Sb2VZr6 (space group P31m) was studied in MS-PBEl, where its density of states within about 0.4 eV of the Fermi level equals 0.862 states/eV per atom.
In experiments on SSeZr (P-3m1), the band gap is 1.46 eV (single crystal, n-type, approximate). Chlorine at the sulfur position (Cl_{S}) in SSeZr (space group P63mc) (1 in 8) was studied in HSE06+D3(BJ), where its calculated widest gap near the Fermi level equals 1.073 eV and its calculated gap between filled and empty levels equals 0.000 eV.
Within HSE06 hybrid DFT, a neutral bromine vacancy (V_{Br}) (next to 1 In and 5 K) in Br4InK3 (space group I4/mmm) (32-atom cell) is found to have a calculated widest gap near the Fermi level of 1.957 eV, a calculated gap between filled and empty levels of 0.989 eV, a net spin moment of the cell of 1 μB and a largest spin moment on one atom of 0.260 μB.
PRbS3 (space group Immm) was studied in HSE06 hybrid DFT, where its calculated widest gap near the Fermi level equals 2.903 eV and its calculated gap between filled and empty levels equals 2.903 eV.
Within CAM-B3LYP, a neutral magnesium self-interstitial (Mg_{i}) in F5MgNi (space group C2/c) (28-atom cell) (remark: not the ground state) is found to have a calculated gap between filled and empty levels of 3.248 eV, a net spin moment of the cell of 8 μB and a largest spin moment on one atom of 2.333 μB.
A neutral indium vacancy (V_{In}) (site 3 of 3) in AlIn5 (space group Cmmm) (36-atom cell) was studied in HSE06 hybrid DFT, where its density of states within about 0.4 eV of the Fermi level equals 0.411 states/eV per atom.
The (110) surface of MnPd4Al5 (space group P4/mmm) (6.4 Å film) was studied in DFT (PBEsol), where its density of states within about 0.2 eV of the Fermi level equals 0.500 states/eV per atom, its spin polarisation near the Fermi level equals -12.57 % and its largest spin moment on one atom equals 2.903 μB.
Within HSE06 hybrid DFT, a thin film exposing the (100) face of Ir2Ti2Y (about 8 Å thick (on the ordered crystal's own axes), with Co for the outermost Ir) is found to have a calculated band gap of 0.0 eV.
Manganese at the germanium position (Mn_{Ge}) in stannite-type Cu2GeTe4Zn (1 in 4) was studied in r2SCAN+rVV10, where its substitution energy equals -0.6 eV.
Ag6Au5Zn(001) (space group Immm) (12.0 Å film) was studied in r2SCAN+D4, where its work function equals 4.5 eV.
Within HSE06 hybrid DFT, Cs4La4Bi4SeS (space group Cmmm) (remark: doubtful: it includes the strain energy of another functional's geometry) is found to have an energy of formation of -1.2 eV/atom.
Within DFT (PBEsol), Cu3HfZr (space group Cmcm) (remark: without LO-TO splitting) is found to have a top optical phonon of 254 cm-1.
Yttrium at the calcium position (Y_{Ca}) (site 2 of 2) in CaPd3Si2 (space group Imm2) (1 in 6) was studied in TM, where its density of states within about 0.4 eV of the Fermi level equals 0.394 states/eV per atom.
Fe substituting for Sn in α-Sn (space group Fd-3m) (12.5% Fe) was studied in r2SCAN+SOC, where its density of states within about 0.4 eV of the Fermi level equals 0.430 states/eV per atom, its net spin moment of the cell equals 3.52 μB, its largest spin moment on one atom equals 3.228 μB and its largest orbital moment on one atom, in size equals 0.089 μB.
A neutral palladium-on-cobalt antisite (Pd_{Co}) (next to 2 Co, 4 Fe and 6 Pd) in Co2Fe3Ni3Pd4 (space group Pmm2) (48-atom cell) was studied in DFT (PBEsol), where its density of states within about 0.4 eV of the Fermi level equals 0.795 states/eV per atom, its spin polarisation near the Fermi level equals -55.55 %, its net spin moment of the cell equals 60.87 μB and its largest spin moment on one atom equals 3.077 μB.
AgSe5Sn4 (space group I4/m) was studied in r2SCAN-L, where its calculated band gap equals 0.0 eV.
CrHf2N3 (space group Immm) was studied in HSEsol, where its calculated band gap equals 0.0 eV.
Phosphorus at the oxygen position (P_{O}) (site 1 of 2) in Al2MgO6Ti (space group R3) (1 in 24) was studied in HSE06 hybrid DFT, where its lattice constant a equals 4.972 Å, its lattice constant c equals 13.55 Å, its mean distance from the doped site to its 4 nearest neighbours equals 2.295 Å and its change in volume per atom equals 5.098 %.
Within r2SCAN meta-GGA, phosphorus at the oxygen position (P_{O}) (2-fold site) in In2O7Ti2 (space group C2/m) (1 in 21) is found to have a substitution energy of 6.9 eV.
Within HSE06 hybrid DFT, the (110) surface of LiFeSi2O6 (space group C2/c) (12.6 Å film) (remark: not the ground state) is found to have an electron affinity of 4.5 eV.
Al3AsBP3 (space group Cm) was studied in GW (G0W0@r2SCAN), where its calculated band gap equals 2.0 eV.
Within r2SCAN+rVV10, Al3Ga2O8 (space group C2/m) is found to have a calculated band gap of 0.0 eV.
Within r2SCAN+D3(BJ)-ATM, Ba2Mg4In3Ga (space group C222) is found to have a density of states within about 0.4 eV of the Fermi level of 0.587 states/eV per atom.
Within r2SCAN meta-GGA, a neutral zirconium-on-magnesium antisite (Zr_{Mg}) (site 1 of 2) in Mg4N8Nb3Zr (space group R-3m) (32-atom cell, from the pure elements) is found to have a defect formation energy of -1.4 eV.
Within HSE06 hybrid DFT, a neutral tellurium vacancy (V_{Te}) in AuPd2Te6 (space group P-31m) (27-atom cell, from the pure elements) (remark: doubtful: it includes the strain energy of another functional's geometry) is found to have a defect formation energy of 0.3 eV.
A neutral palladium self-interstitial (Pd_{i}) in Pd5SiTi (space group P4/mmm) (28-atom cell) was studied in HSE06 hybrid DFT, where its density of states within about 0.4 eV of the Fermi level equals 0.209 states/eV per atom.
Within r2SCAN meta-GGA, phosphorus at the sulfur position (P_{S}) in BeNa2S2 (space group C2/c) (1 in 12) is found to have a net spin moment of the cell of 1.002 μB and a largest spin moment on one atom of 0.333 μB.
Within DFT (PBEsol), O12ReSc6(11-20) (space group R-3) (9.2 Å film) is found to have a net moment of 0.1 μB/atom.
Within DFT (PBEsol), Al3MgPd4 (space group Im-3m) (remark: doubtful) is found to have an energy of mixing from PdAl and PdMg in the Pm-3m structure of -21.31 meV/atom.
A substitutional Rb impurity at the K site (8-fold site) in As3 K2 (space group Fmmm, no. 69) (1 out of 12) was studied in r2SCAN+D3(BJ), where its substitution energy equals 0.0 eV.
YCoRuGe2 (space group I-4m2) was studied in MACE-MPA-0 (machine-learned potential) (remark: without LO-TO splitting), where its top optical phonon equals 274 cm-1.
Within r2SCAN+D3(BJ)-ATM, O4TaV (space group P2/c) is found to have a largest spin moment on one atom of 1.635 μB.